Computed values

We ran PBE on the (11-20) surface of In3Ga2P4As (R3m) (8.2 Å film) and found that its EA is 3.92 eV. When a (010)-oriented surface of HfMoO₅ (#8) (7.7 Å film) is calculated with PBEsol, the EA is 4.97 eV. We ran PBE+D3 on a (100)-oriented surface of Cd₂HgF₆ (#71) (5.8 Å film) and found that its EA is 4.38 eV. When a (100)-oriented surface of GaAlSb₂ (#115) (10.9 Å film) is calculated with PBE+D3, the EA is 4.15 eV. We ran LDA on a 2D slab of AlSe (aluminium monoselenide) (#12) (5 layers) and found that its EA is 3.88 eV. We ran PBE+D3(BJ) on a 2D slab of MgPbO₂ (#99) (1 layer) (remark: doubtful) and found that its EA is 1.73 eV. When a (112̄0)-oriented surface of InAlAs₂ (#156) (10.4 Å film) is calculated with LDA, the EA is 4.04 eV. When a (110)-oriented surface of half-Heusler LuNiSb (4.4 Å film) is calculated with PBEsol, the EA is 3.41 eV. When a (110)-oriented surface of chalcopyrite lithium indium ditelluride (11.5 Å film) is calculated with rev-vdW-DF2, the EA is 4.19 eV. When a (110)-oriented surface of TlPbI₃ (thallium lead triiodide) (#63) (4.4 Å film) is calculated with r²SCAN, the EA is 4.39 eV. When a (100)-oriented surface of In₃PAsSb (#44) (11.1 Å film) is calculated with HSE06, the EA is 4.00 eV. When a 2D slab of In₂SeS (#160) (2 layers) is calculated with HSE06@PBE (remark: doubtful), the EA is 4.61 eV. When a 2D slab of 1T-tin(IV) selenide (#164) (3 layers) is calculated with HSE06, the EA is 5.17 eV. As measured, SnSe2 (P-3m1) has an electron affinity of 5.18 eV (n-type). We ran PBE on a 2D slab of Pb₄S₃O and found that its EA is 2.93 eV. We ran PBE+D3(BJ) on a sheet of Mg2SiSe6S (R3) (1 layer) (remark: doubtful) and found that its EA is 4.88 eV. We ran PBE on a (100)-oriented surface of MgZnO₂ (#31) (9.8 Å film) and found that its EA is 3.56 eV.